Calculated properties

lanthanum iron germanide (La2FeGe4) (Amm2)
functional: r²SCAN
remark: doubtful
volume: 22.4 Å³ per atom

calcium aluminum germanide (Ca3Al2Ge4) (C2/m)
functional: PBEsol
formation energy: -0.52 eV per atom

Ca2SnS4 (Pbam), (100) surface, 10.6 Å film
functional: r2SCAN+D3(BJ)
electron affinity: 4.64 eV

InGaPSb (Pmm2)
functional: r²SCAN
lattice constant a: 4.226 Å
lattice constant b: 4.251 Å
lattice constant c: 12.07 Å

zirconium vanadium telluride (Zr3VTe8) (R-3m), As on the Te site (As(Te)) (next to 1 V and 2 Zr), 1-in-16 replacement
functional: HSE06+D3(BJ)
net spin moment of the cell: 2.24 μB
largest spin moment on one atom: 2.023 μB

intermetallic Rh3Al4(0001) slab (R-3m), film 20.2 angstroms in thickness
functional: r²SCAN
density of states within about 0.2 eV of the Fermi level: 0.439 states/eV per atom

Y6Au5Sn (Cmmm), (010) surface, 22.8 Å film
functional: r²SCAN
work function: 3.42 eV

intermetallic Ba5Sr2Au2(11-20) slab (P-3m1), film 6.7 angstroms in thickness
functional: BEEF-vdW
work function: 2.66 eV